Computed values

According to r2SCAN on HSE06 geometries, a vacant nitrogen site neighboring interstitial hydrogen in AlN (charge +1, spin 1/2, about C1 symmetry, nucleus: Al with 3 N at 1.85 to 1.89 Å, with the most spin) (remark: this charge is never the stable one) has a ²⁷Al nuclear quadrupole coupling constant (NQCC) of 14.1 MHz and a site spin magnetisation (Voronoi-cell integration) of 0.240 electrons.
According to PBEsol on HSE06 geometries, C on O's site next to N on O's site in alpha-Al2O3 [R-3c] (charge 0, spin 1/2, about C1 symmetry, nucleus: Al with 5 O at 1.85 to 2.06 Å, 2.38 Å from the atom with the most spin) has a ²⁷Al nuclear quadrupole coupling constant (NQCC) of -5.82 MHz and a site spin magnetisation (Voronoi-cell integration) of 0.054 electrons.